[SCAN] lanthanum digermanide (LaGe₂) [R3̄m]: volume per atom = 25.2 Å³ per atom
[OFR2] WCoPt [Imm2]: volume per atom = 13.5 Å³ per atom